Computed values

Compound, Symmetry, Case, Functional, Remark, p-orbital spin population in the atom's PAW sphere [electrons]
monoclinic HfO2, P21/c, "Al on Hf's site next to N on O's site, charge +1, spin 1/2, on the O site with 3 Hf at a mean 2.08 Å, about C1 symmetry, nucleus: O with 1 Al at 1.87 Å and 2 Hf at 2.07 to 2.10 Å, 2.47 Å from the atom with the most spin", HSE, this charge is never the stable one, 0.024
Si2N2O, Cmc21, "interstitial H next to interstitial H, charge +1, spin 1/2, about C1 symmetry, nucleus: O with 2 Si at 1.62 to 1.63 Å, 2.22 Å from the atom with the most spin", HSE, this charge is never the stable one, 0.033